DFT results

Calculations on ThGeTe in I4/mmm, No. 139 with r2SCAN+SOC (remark: doubtful) yield a density of states within about 0.2 eV of the Fermi level of 0.143 states/eV per atom. Calculations on the alpha-Al2O3 (0001) surface in R-3c, No. 167 (4.4 Å thin film) with PBEsol+D3(BJ) yield an electron affinity of 2.22 eV. Experimentally, Al2O3 (phase not stated) has an electron affinity of 1.92 eV. Calculations on SrHfZn3CdSb4 in Pm, No. 6 with DFT (PBEsol) (remark: doubtful: the cell and its end members may not have kept one structure) yield an energy of mixing from SrHfZn4Sb4 and SrHfCd4Sb4 in the P2/m structure of 3.003 meV/atom. With DFT-LDA, we obtain for neutral antisite Cs on the Rb sublattice in CsRbSnCl6 in F-43m, No. 216 (36-atom supercell) (remark: doubtful: the result may have an error that comes from the set-up or the analysis) a computed widest gap near the Fermi level of 2.535 eV. With DFT (PBEsol), we obtain for a neutral vacancy on the Zr sublattice in HfTiZr2O8 in I-42m, No. 121 (24-atom supercell) a computed widest gap near the Fermi level of 2.753 eV and a computed gap between filled and empty levels of 0.000 eV. Calculations on the β-FeB (001) surface in Pnma, No. 62 (7.9 Å thin film) with r2SCAN meta-GGA (remark: doubtful: it includes the strain energy of another functional's geometry) yield a surface energy of 2.41 J/m². With DFT (PBEsol), we obtain for Al-site Ge (site 2 of 2) in In4Al2N5P in Cm, No. 8 (1 out of 4) a substitution energy of 2.64 eV. With DFT (PBEsol), we obtain for Mo3NiB3 in Cmcm, No. 63 a computed band gap of 0.00 eV. Calculations on the MoFe2B4 (001) surface in Immm, No. 71 (12.5 Å thin film) with SevenNet-0 (machine-learned potential) yield a surface energy of 2.29 J/m². With DFT (PBEsol), we obtain for rock-salt CdS in Fm-3m, No. 225 a computed gap between filled and empty levels of 0.113 eV. With DFT (PBE), we obtain for a neutral vacancy on the O sublattice (site 3 of 4) in CsLiH4SO5 in Cm, No. 8 (24-atom supercell) a mean outward shift of the defect site's first shell of neighbours of -0.673 Å and a largest shift of a host atom of 0.728 Å. Calculations on a 2D sheet of Pt2S2SeTe in P3m1, No. 156 (3 layers thick) with DFT (PBE) yield a density of states within about 0.2 eV of the Fermi level of 0.176 states/eV per atom. With DFT (PBE), we obtain for the (100) surface of Hf3Zr2N5 in C2/m (14.0 Å film) a surface energy of 2.42 J/m². Calculations on a sheet of gamma-InSe in R3m (2 layers) with rev-vdW-DF2 yield a hole mass (harmonic mean over directions) of 1.831 m_e. With DFT-LDA, we obtain for the (001) surface of rock-salt LiCl in Fm-3m (10.2 Å film) (remark: doubtful: it includes the strain energy of another functional's geometry) a surface energy of 0.31 J/m². With DFT (PBE), we obtain for the HfMoN2 (11-20) surface in P-6m2, No. 187 (7.4 Å thin film) a density of states within about 0.2 eV of the Fermi level of 0.565 states/eV per atom. With DFT-LDA, we obtain for a 2D sheet of SiP an ionization energy of 6.00 eV. With DFT (PBE), we obtain for the Mg2PCl (11-20) surface in P-6m2, No. 187 (13.4 Å thin film) an ionization energy of 4.91 eV. Calculations on Ga-site Si in GaAlAsBi in I212121, No. 24 (doped with 12.5% silicon and biaxially strained by +2% in the (001) plane (tetragonal {001})) with DFT (PBEsol) yield a lattice constant a of 6.132 Å, a lattice constant b of 6.136 Å, a lattice constant c of 11.63 Å, a mean distance from the doped site to its 4 nearest neighbours of 2.579 Å and a change in volume per atom of -0.234 %. With PBE+D3(BJ), we obtain for a 2D sheet of 4H-PbI2 (3 layers thick) an ionization energy of 6.16 eV. With DFT (PBEsol), we obtain for a neutral vacancy on the Zn sublattice in body-centered tetragonal ZnO (32-atom supercell) a net spin moment of the cell of 1.925 μB and a largest spin moment on one atom of 0.318 μB. Calculations on rhombohedral Al4C3 with DFT (PBEsol) yield a lattice constant a of 3.343 Å and a lattice constant c of 25.02 Å. Experimentally, Al4C3 (R-3m) has a = 3.33, c = 24.98 Å (D7_1 type). Calculations on the (11-20) surface of Ga2NAs in R3m (3.6 Å film) with DFT (PBEsol) yield a mean distance to the nearest neighbour of 1.990 Å, a distance between the film's outermost nuclei of 2.843 Å and a shortest distance between two atoms of 1.852 Å. With r2SCAN meta-GGA, we obtain for Cu substituting for Zn in ZnF2 in Pbcn (25% Cu) a lattice constant a of 4.638 Å, a lattice constant b of 5.564 Å, a lattice constant c of 5.245 Å, a mean distance from the doped site to its 6 nearest neighbours of 2.029 Å and a change in volume per atom of -0.517 %.